Calculated properties

| compound | symmetry | system | theory | remark | result | lab value |
|---|---|---|---|---|---|---|
| ordered SnS₁.₇₅Se₀.₂₅ | P3m1, trigonal | - | PET-MAD-S 1.6+D3(BJ) (machine-learned potential) | - | lowest ω_opt(Γ) (< 0 if imaginary) 19.09 cm⁻¹ | - |
| ordered Sc₀.₅In₀.₅N | Pm, monoclinic | uniaxially strained by +1.5% along [100] | PBEsol | - | distance from nitrogen to the furthest atom in its first coordination sphere 2.353 Å; average Poisson strain -0.345 % | - |
| PdNiGeSi | Pm, monoclinic | biaxially strained by +1.5% in the (001) plane | PBE | - | cell volume per atom 14.8 A^3/atom | - |
| MgZnS10 | C2/m | - | LDA | doubtful: it includes the strain energy of another functional's geometry | enthalpy of formation -0.21 eV per atom | - |
| Ba2FeNbO6 | P4/mmm | -1.5% biaxial strain in the (001) plane | revTPSS | not the ground state | magnetic moment per atom 0.40 μB per atom | - |
| SbVO₄ | P-6m2, hexagonal | - | PBE+D3(BJ) | - | enthalpy of formation -1.19 eV per atom | - |
| ordered Ge₀.₇₅Si₀.₂₅O₂ | P2/m, monoclinic | biaxially strained by -1% in the (100) plane | LDA | - | electron effective mass 0.32 m₀ | - |
| GeSb₂Te₄ | I-4m2, tetragonal | under 1.5 GPa | PET-OMat-S (machine-learned potential) | - | cell volume per atom 31.3 A^3/atom | - |
| GeSSe | - | sheet, on the lattice of SnSSe | HSE06@PBE | doubtful | conduction band minimum below the vacuum level 5.61 eV | - |
| CoAl | R-3m, rhombohedral | treated as non-magnetic | BLYP | - | mean density of states in a window of roughly ±0.4 eV centred on E_F 1.080 states/eV per atom; ΔE vs. the FM-initialized calculation 33.65 meV per Co atom | - |
| AuCu₃Sn₄ | P2/m, monoclinic | biaxially strained by +1.5% in the (001) plane | PBEsol | - | a-axis lattice constant 5.195 Å; lattice constant b 4.250 Å; lattice parameter c 7.102 Å; ρ 9.132 g/cm^3; average nearest-neighbor distance ⟨d_NN⟩ 2.635 Å; shortest Au–X distance (X in the first shell) 2.598 Å | - |
| CaPd₂ | Fd-3m, cubic | same cell size and shape as CaAl₂ | LDA | - | mean density of states in a window of roughly ±0.2 eV centred on E_F 0.594 states/eV per atom | - |
| ZrVSi₂ | Pmc2₁, orthorhombic | - | PBE+rVV10L | - | calculated energy gap 0.00 eV | - |
| LaScY₂O₆ | R3, rhombohedral | - | SevenNet-0+D3(BJ) (machine-learned potential) | - | elastic stiffness coefficient c44 53.47 GPa; isotropic Poisson ratio (VRH) 0.334; aggregate compressional wave velocity V_P 6.321 km/s; transverse wave speed c_T in a polycrystalline solid 3.157 km/s; elastic-constant Debye temperature T_D 431.7 K | - |
| ScAlN2O8 | C2 | on the lattice of GaAlN2O8 | B3LYP | - | calculated E_g^dir 6.170 eV | - |
| KLaFeBiO₆ | F-43m, cubic | - | PW91 | doubtful: it includes the strain energy of another functional's geometry | enthalpy of formation -1.74 eV per atom | - |
| Ga₃SbN₄ | P3m1, trigonal | - | PET-MAD-S 1.6 (machine-learned potential) | - | enthalpy of formation -0.21 eV per atom | - |
| SnSi5 | P3m1 | +1.2% shear strain between [0001] and [11-20] | GFN1-xTB (tight binding) | - | lowest ω_opt(Γ) (< 0 if imaginary) 51.15 cm⁻¹ | - |
| SiC | P6₃/mmc, hexagonal | - | PW91 | doubtful: it includes the strain energy of another functional's geometry | enthalpy of formation 0.59 eV per atom | SiC (phase not stated): formation enthalpy = -65.3 kJ/mol (298 K, marked uncertain) |
| CuAu-ordered GaInP2 | P-4m2 | - | r2SCAN | - | calculated energy gap 1.42 eV | In0.5Ga0.5P (alloy): band gap = 1.99 eV (13 K, direct) |
| GeSb₂STe₃ | - | isolated sheet | PBE | doubtful | conduction band minimum below the vacuum level 5.06 eV | - |
| TiWSi4 | Amm2 | - | PET-OMat-S (machine-learned potential) | - | modulus of rigidity (Hill average) 69.96 GPa; Hill-averaged Young's modulus 181.8 GPa; isotropic Poisson ratio (VRH) 0.299; aggregate compressional wave velocity V_P 6.029 km/s; transverse wave speed c_T in a polycrystalline solid 3.228 km/s; elastic-constant Debye temperature T_D 443.4 K | - |
| W₂RuPt | Pmm2, orthorhombic | - | WC | - | mean density of states in a window of roughly ±0.2 eV centred on E_F 0.779 states/eV per atom; Fermi velocity averaged over the Fermi surface 4.172 10⁵ m/s | - |
| rutile HfO₂ | - | - | MACE-MPA-0 (machine-learned potential) | - | bulk modulus B_0 211 GPa | HfO2 (PbCl2 type, Pnma): bulk modulus = 340 GPa |